Q: What does PBE0-1/3 give for LaLiSTe [R3̄m]?
A: The calculated E_gap is 4.11 eV.

Task: estimate the WC result for bismuth metasilicate (Bi₂SiO₅) [Cmc2₁].
Answer: calculated E_gap 2.68 eV

Task: estimate the B3PW91 result for Li2MgGeSe4 [I-4].
Answer: calculated E_gap 3.40 eV

Task: estimate the HSE06 result for CaNiMnGe2 [I-4m2].
Answer: calculated E_gap 0.00 eV

Q: What does HISS give for Lu2Ti2O7 [C2/m]?
A: The calculated E_gap is 6.37 eV.

Task: estimate the HSE06 result for CaYAu₂Ge₂ [P3̄m1].
Answer: calculated E_gap 0.00 eV

Q: What does HSE06 give for V3InO6 [R3] (remark: doubtful)?
A: The calculated E_gap is 1.90 eV.

Q: What does r²SCAN give for InTiPt6 [P4/mmm]?
A: The calculated E_gap is 0.00 eV.

Q: What does r²SCAN give for ordered In₀.₅Al₀.₅As₀.₇₅P₀.₂₅ [Amm2]?
A: The calculated E_gap is 1.37 eV.

Task: estimate the PBEsol+DMFT result for vanadium trialuminide (VAl₃) [Pm3̄m] (at a pressure of 12 GPa).
Answer: calculated E_gap 0.00 eV
In the lab, VAl3 (I4/mmm) at ambient pressure shows a band gap of 0 eV (metallic, no gap).

Q: What does TM give for cubic dicalcium stannide [Fm3̄m] ([001] axis strained uniaxially by -2%)?
A: The calculated E_gap is 0.52 eV.
As measured, unstrained Ca2Sn (PbCl2 type, Pnma) has a band gap of 0.9 eV.

Task: estimate the r2SCAN0 result for ordered Ga₀.₂₅Al₀.₇₅P₀.₂₅As₀.₇₅ [Cm].
Answer: calculated E_gap 2.94 eV

Q: What does HSE06 give for LiVPtZn [F4̄3m] (cell parameters taken from LiNbPtZn)?
A: The calculated E_gap is 0.74 eV.

Q: What does PBEsol give for Ba2CuO3 [Immm] (+0.5% uniaxial strain along [001])?
A: The calculated E_gap is 0.00 eV.

Q: What does GW (G₀W₀@HSE06) give for ordered Mg₀.₂₅Zn₀.₇₅S₀.₇₅Te₀.₂₅ [P3m1]?
A: The calculated E_gap is 1.72 eV.

Q: What does HSE06 give for MgYAg₂Si₂ [P3̄m1]?
A: The calculated E_gap is 0.00 eV.

Task: estimate the mBEEF result for magnesium fluorotitanate (MgTiF₆) [Fm3̄m].
Answer: calculated E_gap 5.22 eV

Q: What does HSE06 give for CaSn₂Bi [P4/mmm]?
A: The calculated E_gap is 0.00 eV.

Task: estimate the GW (G₀W₀@r2SCAN) result for Na3BiS4 [I-42m] (on the lattice of Ag3BiS4).
Answer: calculated E_gap 3.27 eV

Task: estimate the HSE06 result for VCrPt₄ [Pmmm] ([010] axis strained uniaxially by +1.5%).
Answer: calculated E_gap 0.00 eV

Q: What does LDA give for Al₂BAs₃ [P3m1] ([0001] axis strained uniaxially by -0.5%)?
A: The calculated E_gap is 0.49 eV.

Task: estimate the HSE06 result for Ge4SnSSe4 [R3m] (+2.25% uniaxial strain along [1-100], other dimensions held).
Answer: calculated E_gap 0.59 eV

Task: estimate the HSE06 result for CuAg [P6/mmm] (cell parameters taken from CuIn).
Answer: calculated E_gap 0.00 eV

Task: estimate the HSE06 result for AlB₃N₄ [P4̄3m] ([110] axis strained uniaxially by -1%).
Answer: calculated E_gap 4.87 eV